Calculated properties

At the r2SCAN+rVV10 level, the etch reaction SnF4(s) + 2 HI(g) → SnF2I2(g) + 2 HF(g) of SnF4(s) (I4/mmm) shows an overall energy of reaction per atom etched of 0.74 eV.
According to ωB97M-V//r2SCAN+rVV10, the reaction Hf* + 4 F* + 4 Zn(C2H5)2(g) → Hf vacancy + Hf(C2H5)4(g) + 4 ZnF(C2H5)(g) at a top Hf atom (originally bonded to 6 F) on (-111) HfF4 surface (1.78 nm² supercell) (remark: r2SCAN+rVV10 missed its lab check on which materials etch) has an overall energy of reaction per atom etched of 7.85 eV.
According to HSE06-D3(BJ)//r2SCAN+rVV10, the reaction Zr* + 4 F* + 3 H2(g) → Zr vacancy + ZrH3F(g) + 3 HF(g) at a top Zr atom (originally bonded to 6 F) on amorphous ZrF4 (1.39 nm² supercell) (remark: r2SCAN+rVV10 missed its lab check on which materials etch; one site of one small amorphous model) has an overall energy of reaction per atom etched of 9.28 eV.
At the ωB97M-V//r2SCAN+rVV10 level, the reaction Zr* + 4 F* + SiH4(g) → Zr vacancy + ZrHF3(g) + SiH3F(g) at a top Zr atom (originally bonded to 6 F; already out on the surface, 6.4 Å from its lattice site) on fluorinated monoclinic ZrO2(-111) surface at a F coverage of 18.0 nm⁻² (reconstructed surface, 1.33 nm² cell) (remark: r2SCAN+rVV10 missed its lab check on which materials etch; the surface has many rebuilt forms, and lower ones may exist; the surface is metastable, as it has a lower form) shows an overall energy of reaction per atom etched of 3.54 eV.
According to RPBE//r2SCAN+rVV10, the etch reaction PdCl2(s) + HI(g) → PdClI(g) + HCl(g) of PdCl2(s) (Pnnm) (remark: only r2SCAN+rVV10 has a lab check's verdict; another spin state is close in energy) has an overall energy of reaction per atom etched of 0.86 eV.
At the RPBE//r2SCAN+rVV10 level, the reaction Sc* + 3 F* + CF3COOH(g) → Sc vacancy + ScF2(CF3COO)(g) + HF(g) at a top Sc atom (originally bonded to 5 F) on fivefold-coordinated site on ScF3(100) (1.62 nm² supercell) (remark: r2SCAN+rVV10 missed its lab check on which materials etch; includes a rearrangement of the surface; the vacancy's form may be peculiar to r2SCAN+rVV10) shows an overall energy of reaction per atom etched of 4.45 eV.
According to HSE06-D3(BJ)//r2SCAN+rVV10, the reaction Cr* + 3 F* + 3 Hacac(g) → Cr vacancy + Cr(acac)3(g) + 3 HF(g) at a top Cr atom (originally bonded to 5 F) on fivefold-coordinated site on CrF3(01-12) (1.27 nm² supercell) (remark: r2SCAN+rVV10 missed its lab check on which materials etch; includes a rearrangement of the surface) has an overall energy of reaction per atom etched of 3.62 eV.
At the RPBE//r2SCAN+rVV10 level, the etch reaction CoO(s) + 2 HCl(g) + 2 NH3(g) → CoCl2(NH3)2(g) + H2O(g) of CoO(s) (Fm-3m) (remark: only r2SCAN+rVV10 has a lab check's verdict; another spin state is close in energy) shows an overall energy of reaction per atom etched of -2.09 eV.
At the rev-vdW-DF2//r2SCAN+rVV10 level, the reaction Co* + 2 Cl* + H(Me2amd)(g) → CoCl(Me2amd)(g) + HCl(g) (Me2amd = N,N'-dimethylacetamidinate) at the added Co atom (originally bonded to 4 Cl) on CoCl2(10-14) with one added CoCl2 unit (1.49 nm² cell) (remark: r2SCAN+rVV10 missed its lab check on which materials etch) shows an overall energy of reaction per atom etched of 1.34 eV.
According to r2SCAN+rVV10, the reaction Ti* + 4 F* + SiH4(g) → Ti vacancy + TiHF3(g) + SiH3F(g) at a top Ti atom (originally bonded to 4 O and 2 F) on anatase TiO2(101) covered with 10.3 F per nm² (1.16 nm² supercell) (remark: this method missed its lab check on which materials etch) has an overall energy of reaction per atom etched of 4.50 eV.
According to r2SCAN+rVV10, the reaction Zn* + 2 F* + 2 Hdmae(g) → Zn vacancy + Zn(dmae)2(g) + 2 HF(g) (dmae = 2-dimethylaminoethoxide) at a top Zn atom (originally bonded to 5 F) on ZnF2(110) (1.65 nm² cell) (remark: this method missed its lab check on which materials etch) has an overall energy of reaction per atom etched of 3.59 eV.
According to HSE06-D3(BJ)//r2SCAN+rVV10, the reaction Ga* + 3 F* + 3 SiH4(g) → Ga vacancy + GaH3(g) + 3 SiH3F(g) at a top Ga atom (originally bonded to 5 F) on fivefold-coordinated site on GaF3(01-12) (2.01 nm² supercell) (remark: r2SCAN+rVV10 missed its lab check on which materials etch) has an overall energy of reaction per atom etched of 2.75 eV.
At the ωB97M-V//r2SCAN+rVV10 level, the etch reaction CuCl(s) + NH3(g) → CuCl(NH3)(g) of CuCl(s) (F-43m) (remark: only r2SCAN+rVV10 has a lab check's verdict) shows an overall energy of reaction per atom etched of 0.52 eV.
At the rev-vdW-DF2//r2SCAN+rVV10 level, the etch reaction 1/2 La2O3(s) + 3 HCl(g) + pyridine(g) → LaCl3(py)(g) + 1.5 H2O(g) (py = pyridine) of La2O3(s) (P-3m1) (remark: only r2SCAN+rVV10 has a lab check's verdict) shows an overall energy of reaction per atom etched of -0.80 eV.
At the r2SCAN+rVV10 level, the reaction Cd* + 2 F* + 2 pyridine(g) → Cd vacancy + CdF2(py)2(g) (py = pyridine) at a top Cd atom (originally bonded to 7 F) on (111) CdF2 surface (1.50 nm² supercell) (remark: not checked against measurements) shows an overall energy of reaction per atom etched of 2.87 eV.
According to rev-vdW-DF2//r2SCAN+rVV10, the etch reaction MnCl2(s) + C2H6(g) → MnCl(C2H5)(g) + HCl(g) of MnCl2(s) (R-3m) (remark: only r2SCAN+rVV10 has a lab check's verdict) has an overall energy of reaction per atom etched of 4.01 eV.